Calculated properties

reaction Mo(NH2)Cp2* + H* → Mo(NH2)(Cp)* + CpH* on Mo/N-terminated β-Mo2N(001) by harmonic transition-state theory on r2SCAN+rVV10//rev-vdW-DF2 (remark: the same calculation in rev-vdW-DF2 missed its lab check on barriers; only an estimate, as no saddle converged) => 300 °C reverse rate constant per site at unit coverages, log10(k/s⁻¹) -11.6